[r2SCAN+rVV10] shorted ZrO2-based FeCAP (Pca21 phase, (001) orientation) with NiSi2(001) electrodes terminated by silicon, 8 cation planes thick, fluorite-type NiSi2 strained to fit the film, abrupt single-domain model, polarization counted from cubic fluorite, at the interface that the polarization points away from (remark: not checked against measurements; the electrode is strained by up to 5.8%; an electrode reconstructed): interfacial O–Si contact density (O in the film, Si in the electrode) = 7.5 per nm², closest O(film)···Si(electrode) contact = 1.67 Å, mean interfacial bond length between film O and electrode Si = 1.67 Å, interfacial Zr–Si contact density (Zr in the film, Si in the electrode) = 15.0 per nm², closest Zr(film)···Si(electrode) contact = 3.03 Å, mean interfacial bond length between film Zr and electrode Si = 3.15 Å
[r2SCAN+rVV10] shorted capacitor of monoclinic (P21/c) HfO2 (001) between Si-ended CoSi2(001) electrodes, 8 cation planes thick, clamped to the polar phase's lattice, twofold axis a along the polar phase's long axis, fluorite-type CoSi2 strained to fit the film, abrupt single-domain model, at the wider of its two interfaces (remark: not checked against measurements; the electrode is strained by up to 5.6%): interfacial O–Si contact density (O in the film, Si in the electrode) = 7.6 per nm², closest O(film)···Si(electrode) contact = 1.71 Å, mean interfacial bond length between film O and electrode Si = 1.74 Å, interfacial Hf–Si contact density (Hf in the film, Si in the electrode) = 26.7 per nm², closest Hf(film)···Si(electrode) contact = 2.90 Å, mean interfacial bond length between film Hf and electrode Si = 3.13 Å
[r2SCAN+rVV10] a shorted capacitor of polar (Pca21) Hf0.5Zr0.5O2 (001) between Si-ended CoSi2(001) electrodes, 8 cation planes thick, ordered alloy, fluorite-type CoSi2 strained to fit the film, abrupt single-domain model, polarization counted from cubic fluorite, at the interface that the polarization points away from (remark: not checked against measurements; the electrode is strained by up to 5.1%): interfacial O–Si contact density (O in the film, Si in the electrode) = 7.6 per nm², closest O(film)···Si(electrode) contact = 1.68 Å, mean interfacial bond length between film O and electrode Si = 1.68 Å, interfacial Zr–Si contact density (Zr in the film, Si in the electrode) = 7.6 per nm², closest Zr(film)···Si(electrode) contact = 3.15 Å, mean interfacial bond length between film Zr and electrode Si = 3.25 Å